Computed values

Q: What does DFT-LDA give for a (001) superlattice of perovskite SrTiO3 and LaAlO3 (1 and 1 cation planes in turn, stress-free, space group P4bm, pseudocubic axes a ≤ b) (remark: the same calculation in r2SCAN+rVV10 missed its lab check; omits the quantum motion that keeps real SrTiO3 non-polar)?
A: The soft-mode frequency along a is 162 cm-1, the soft-mode frequency along b is 162 cm-1, the soft-mode frequency along c is 188 cm-1, the soft-mode share of the ionic permittivity along a is 0.37, the soft-mode share of the ionic permittivity along b is 0.37 and the soft-mode share of the ionic permittivity along c is 0.30.

Q: What does r2SCAN+rVV10 give for calcium- and fluorine-doped TiO<sub>2</sub> anatase (1 Ca in place of titanium and 2 F in place of oxygen in 16 formula units) (lowest arrangement found, stress-free, space group P-4m2, the ideal anatase cell's axes a ≤ b) (remark: this method missed its lab check)?
A: The soft-mode frequency along a is 251 cm-1, the soft-mode frequency along b is 251 cm-1, the soft-mode frequency along c is 317 cm-1, the soft-mode share of the ionic permittivity along a is 0.45, the soft-mode share of the ionic permittivity along b is 0.45 and the soft-mode share of the ionic permittivity along c is 0.44.

Task: estimate the r2SCAN+rVV10 result for the perovskite phase of SrHfO<sub>3</sub> (stress-free, space group Pnma, pseudocubic axes a ≤ b ≤ c) (remark: this method missed its lab check).
Answer: soft-mode frequency along a 132 cm-1, soft-mode frequency along b 135 cm-1, soft-mode frequency along c 135 cm-1, soft-mode share of the ionic permittivity along a 0.24, soft-mode share of the ionic permittivity along b 0.12 and soft-mode share of the ionic permittivity along c 0.12

Q: What does r2SCAN+rVV10 give for perovskite CaTiO3 with 1 Ta for Ti and 1 N for O in 8 formula units (lowest arrangement found, stress-free, space group P1, pseudocubic axes a ≤ b ≤ c) (remark: this method missed its lab check; functionals disagree on how polar it is; the cell is polar, so this may be a frozen ferroelectric's response)?
A: The soft-mode frequency along a is 64 cm-1, the soft-mode frequency along b is 64 cm-1, the soft-mode frequency along c is 80 cm-1, the soft-mode share of the ionic permittivity along a is 0.17, the soft-mode share of the ionic permittivity along b is 0.47 and the soft-mode share of the ionic permittivity along c is 0.46.